Calculated properties

Q: What does PBEsol give for a (010)-oriented slab of RuPdO₄ (about 10 Å thick ({110} on the underlying tetragonal axes), with C for the outermost O)?
A: The D(E) averaged from about 0.2 eV below to about 0.2 eV above E_F is 0.536 states/eV per atom.

Task: estimate the r2SCAN result for a (010) film of Fe5Ni (about 15 Å thick ({110} on the underlying cubic axes), with Cr for the outermost Fe) (remark: doubtful: the result may owe much to the strain of another method's geometry).
Answer: D(E) averaged from about 0.2 eV below to about 0.2 eV above E_F 0.879 states/eV per atom, spin polarisation in the vicinity of the Fermi level -14.66 % and highest spin moment of any atom 2.660 μ_B

Task: estimate the HSE06 result for a Rh₂Pt(100) slab [I4/mmm] (5.4 Å film) (remark: doubtful).
Answer: D(E) averaged from about 0.2 eV below to about 0.2 eV above E_F 1.051 states/eV per atom

Q: What does r2SCAN give for a NbRhCoGa(110) slab [F4̄3m] (6.4 Å film)?
A: The D(E) averaged from about 0.2 eV below to about 0.2 eV above E_F is 0.547 states/eV per atom, the spin polarisation in the vicinity of the Fermi level is -0.37 % and the highest spin moment of any atom is 1.353 μ_B.